First-principles data

crystal	space group	system	theory	remark	ΔE_sub [eV]
LiCuAl2Se4	#121	Ga_Al, 1 out of 8	HSE06	doubtful: it includes the strain energy of another functional's geometry	0.76
MgRh2Bi4	#166	Pb_Mg, 1 out of 4	r2SCAN	-	0.93
In3Ga3N2As4	Cm	P substituting for N, 1 in 6	PBEsol	-	-0.59
HfTiSSe3	-	Ga substituting for Ti in a sheet, 1 in 6	PET-OMat-S (machine-learned potential)	-	2.61